Computed values

EuIrGe (Pnma) by PBE+U -> formation energy -0.56 eV atom⁻¹
tetragonal AgIn$_{3}$ (P4/mmm) by MACE-MPA-0 (machine-learned potential) -> formation energy 0.00 eV atom⁻¹
rhombohedral Li$_{4}$Rh$_{2}$HgPb (R3m) by PBEsol -> formation energy -0.26 eV atom⁻¹
orthorhombic NaLaHf$_{2}$Te$_{6}$ (Amm2) by MACE-MPA-0 (machine-learned potential) -> formation energy -0.82 eV atom⁻¹
rhombohedral InAlS$_{3}$ (R32) by r2SCAN (remark: doubtful: it includes the strain energy of another functional's geometry) -> formation energy -0.97 eV atom⁻¹
GaB3N2P2 (Pmm2) by MACE-MPA-0 (machine-learned potential) (remark: doubtful: it includes the strain energy of another functional's geometry) -> formation energy -0.05 eV atom⁻¹
monoclinic Ge$_{2}$Sc$_{2}$Te$_{5}$ (Cm) by MACE-MPA-0 (machine-learned potential) -> formation energy -0.69 eV atom⁻¹
InGaSb2 (Cm), Cm order by r2SCAN -> formation energy -0.21 eV atom⁻¹